Calculations on Pd16BeBi7 (P-1, No. 2) with PBEsol yield a net magnetic moment μ of 0.0 Bohr magnetons per atom.
With r2SCAN, we obtain for MnRuIrSn (P42/mmc) a net magnetic moment μ of 0.0 Bohr magnetons per atom.
Calculations on hafnium silicate (HfSiO4) (I4_1/amd, No. 141) with r2SCAN yield a net magnetic moment μ of 0.0 Bohr magnetons per atom.
Calculations on LuMg2 (Fd-3m, No. 227) with r2SCAN yield a net magnetic moment μ of 0.0 Bohr magnetons per atom.
With r²SCAN+rVV10, we obtain for Pb15GdAsS15 (R-3m, No. 166) (remark: the magnetic order is undecided) a net magnetic moment μ of 0.2 Bohr magnetons per atom.
Calculations on Mg5Pt6Hg (P4/mmm, No. 123) with r2SCAN yield a net magnetic moment μ of 0.0 Bohr magnetons per atom.
With vdW-DF-cx, we obtain for Y2Sc2O4(OH)2Se (P6_3/mmc, No. 194) a net magnetic moment μ of 0.0 Bohr magnetons per atom.
With r²SCAN+rVV10, we obtain for ordered Rb0.5K0.5LaS2 (Pnma, No. 62) a net magnetic moment μ of 0.0 Bohr magnetons per atom.
With r2SCAN, we obtain for chalcopyrite AgFeSe2 a net magnetic moment μ of 0.0 Bohr magnetons per atom.
With r2SCAN, we obtain for AgAl5S8 (F-43m, No. 216) a net magnetic moment μ of 0.0 Bohr magnetons per atom.
With HSE06, we obtain for Sr7BeMn16F48 (Cm, No. 8) (remark: the magnetic order is undecided) a net magnetic moment μ of 0.0 Bohr magnetons per atom.
With r²SCAN+rVV10, we obtain for PbHfO4 (Cmmm, No. 65) a net magnetic moment μ of 0.0 Bohr magnetons per atom.
With r2SCAN, we obtain for LuTi2N2 (Immm, No. 71) a net magnetic moment μ of 0.0 Bohr magnetons per atom.
Calculations on silver indium diphosphate (AgInP2O7) (P2_1/c, No. 14) with r2SCAN yield a net magnetic moment μ of 0.0 Bohr magnetons per atom.
With r2SCAN, we obtain for Ac4Be3O9 (P2_1, No. 4) a net magnetic moment μ of 0.0 Bohr magnetons per atom.
With r2SCAN, we obtain for TaW2 (Cmcm, No. 63) a net magnetic moment μ of 0.0 Bohr magnetons per atom.
Calculations on Ba3Ta4O12 (Im-3m) with r2SCAN yield a net magnetic moment μ of 0.0 Bohr magnetons per atom.
With r2SCAN, we obtain for Ba2LaYPd4 (Pmm2, No. 25) a net magnetic moment μ of 0.0 Bohr magnetons per atom.
With PBEsol, we obtain for ordered HfTa0.5Nb0.5C2 (R-3m, No. 166) a net magnetic moment μ of 0.0 Bohr magnetons per atom.
Calculations on Pt5Hg2AlSi7 (R3m, No. 160) with r2SCAN yield a net magnetic moment μ of 0.0 Bohr magnetons per atom.
With r2SCAN, we obtain for AlTa3N4 (P6_3/mmc, No. 194) a net magnetic moment μ of 0.0 Bohr magnetons per atom.
With r²SCAN+rVV10, we obtain for Li2In3GaAs2Te2Se2 (P-4m2) a net magnetic moment μ of 0.0 Bohr magnetons per atom.
Calculations on Rh2TlAs2 (Amm2) with r2SCAN yield a net magnetic moment μ of 0.0 Bohr magnetons per atom.
With r2SCAN, we obtain for Ga5Al3GeO14 (C2/m, No. 12) a net magnetic moment μ of 0.0 Bohr magnetons per atom.
With r2SCAN, we obtain for PdSi23O48 (C2, No. 5) a net magnetic moment μ of 0.0 Bohr magnetons per atom.
With r²SCAN+rVV10, we obtain for LiInHfS4 (P4_122, No. 91) a net magnetic moment μ of 0.0 Bohr magnetons per atom.
Calculations on L12 HfAl3 (Pm-3m) with r2SCAN yield a net magnetic moment μ of 0.0 Bohr magnetons per atom.
Calculations on Hf2Pb (P6_3/mmc, No. 194) with r2SCAN yield a net magnetic moment μ of 0.0 Bohr magnetons per atom.
With r2SCAN, we obtain for Pt5Ga3 (Pbam, No. 55) a net magnetic moment μ of 0.0 Bohr magnetons per atom.
With r2SCAN, we obtain for MnSiTe3 (R-3, No. 148) a net magnetic moment μ of 0.8 Bohr magnetons per atom.
Calculations on LiMnPd14S16 (C2, No. 5) with r2SCAN yield a net magnetic moment μ of 0.0 Bohr magnetons per atom.
Calculations on Cu3Te4 (P-42m, No. 111) with r²SCAN+rVV10 yield a net magnetic moment μ of 0.0 Bohr magnetons per atom.